Calculated properties

At the DFT-r2SCAN level, Ti segregated at the Σ9 (114)[1-10] symmetric tilt grain boundary in fcc Cu (most stable site, one solute atom per 1.08 nm²) shows a distance from the Ti solute to the nearest Cu atom of 2.57 Å, a Bader charge of solute Ti of 1.42 e, a magnetic moment of the Ti solute (Hirshfeld) of 0.00 Bohr magnetons and a Voronoi volume of the Ti solute of 13.2 Å3.